Q: What does r2SCAN ΔSCF give for an In atom (with a share of the trapped electrons; neighbours O at 2.14, 2.21, 2.30 and 2.42 Å; nearest metal Zn at 2.61 Å; 4.13 Å from the defect) at an O vacancy holding one H (charge -1; as H on metal; the missing O was bonded to 1 Ga and 2 Zn; nearest metals Ga at 1.6 Å, Zn at 2.4 Å, Zn at 2.8 Å, Zn at 3.3 Å and Ga at 3.3 Å) in a-InGaZnO4 at a low density of 5.53 g/cm³ (remark: not checked against measurements; a learned potential made the glass; metals trap two of the electrons, and in HSE06 such forms are almost never as stable as charge +1; without the cell's charged background, about 0.2 eV higher per unit of positive charge)?
A: The indium 3d core-level binding energy minus its mean value in the film without defects is 0.02 eV.